Computed values

A neutral S_{Te} center (site 1 of 3) in CdSTe3Zn3 (space group Pm) (32-atom cell, from the pure elements) was studied in HSE06 (remark: doubtful: it includes the strain energy of another functional's geometry), where its energy of formation equals -0.41 eV.
Within MS-PBEl, CaLaRh2 (space group P4/mmm) is found to have a near-Fermi-level density of states (DOS, window half-width ≈ 0.4 eV) of 0.437 states/eV per atom.